Calculations on an anti-bixbyite Zn$_{3}$N$_{2}$(111) slab with r2SCAN yield an ionization potential of 4.09 eV.

Calculations on a La$_{3}$In$_{5}$O$_{12}$(110) slab in Ia$\bar{3}$d with r2SCAN yield an ionization potential of 5.52 eV.

Calculations on an Al$_{2}$Si$_{2}$O$_{7}$(110) slab in C2/m with r2SCAN yield an ionization potential of 8.22 eV.

Calculations on a CuGeAsS(010) slab in Pmn2$_{1}$ with r2SCAN+rVV10 yield an ionization potential of 4.63 eV.

With r2SCAN, we obtain for a Sr$_{2}$GaO$_{4}$(211) slab in I4/mmm an ionization potential of 4.65 eV.

Calculations on a CdInAsS(11$\bar{2}$0) slab in R3m with r2SCAN+rVV10 yield an ionization potential of 5.50 eV.

With r2SCAN, we obtain for a KCu$_{2}$VS$_{4}$(010) slab in Ama2 an ionization potential of 4.56 eV.

Calculations on a BaZnOTe(10$\bar{1}$0) slab in P6$_{3}$mc with r2SCAN+rVV10 yield an ionization potential of 4.63 eV.

Calculations on a BaAu$_{2}$SnS$_{4}$(011) slab in C222$_{1}$ with r2SCAN+rVV10 yield an ionization potential of 5.79 eV.

With r2SCAN+U+rVV10, we obtain for a CaO(100) slab an ionization potential of 4.28 eV.

With r2SCAN, we obtain for an orthorhombic La$_{2}$Ti$_{2}$O$_{7}$(010) slab in Cmc2$_{1}$ an ionization potential of 6.75 eV.

With r2SCAN, we obtain for the (010) surface of Ca3VN3 in Cmcm an ionization potential of 2.29 eV.

Calculations on a Zn$_{2}$P$_{2}$S$_{6}$(0001) slab in R$\bar{3}$ with r2SCAN+rVV10 yield an ionization potential of 6.35 eV.

Calculations on a K$_{3}$CuS$_{2}$(11$\bar{2}$0) slab in R$\bar{3}$c with r2SCAN yield an ionization potential of 2.70 eV.

With r2SCAN, we obtain for a CuCd$_{2}$GaS$_{4}$(102) slab in I$\bar{4}$2m an ionization potential of 5.31 eV.

Calculations on a CaMn$_{2}$P$_{2}$(001) slab in I4/mmm with r2SCAN yield an ionization potential of 2.05 eV.

Calculations on a LaAuO$_{2}$(10$\bar{1}$0) slab in P6$_{3}$/mmc with r2SCAN yield an ionization potential of 5.24 eV.

Calculations on the (110) surface of AlF3 in Cmcm with r2SCAN yield an ionization potential of 10.55 eV.

With r2SCAN, we obtain for the (010) surface plane of TiO(SO$_{4}$) in C2/c an ionization potential of 8.36 eV.

Calculations on a La$_{7}$Ag$_{8}$ScO$_{16}$($\bar{2}$11) slab in P$\bar{1}$ with r2SCAN yield an ionization potential of 4.86 eV.

Calculations on a BiCuTe$_{2}$(001) slab in Pnma with r2SCAN+rVV10 yield an ionization potential of 5.02 eV.

Calculations on a CaGe(PO$_{4}$)$_{2}$(311) slab in C2/c with r2SCAN yield an ionization potential of 7.98 eV.

Calculations on a CuMnO$_{2}$(100) slab in C2/m with r2SCAN+U yield an ionization potential of 5.55 eV.

Calculations on a Ba$_{4}$SbCl$_{5}$(010) slab in Pmn2$_{1}$ with r2SCAN yield an ionization potential of 3.13 eV.